First-principles data

Zr4SiSb7 in Pm / DFT-r2SCAN / atomic volume: 23.3 Å³ per atom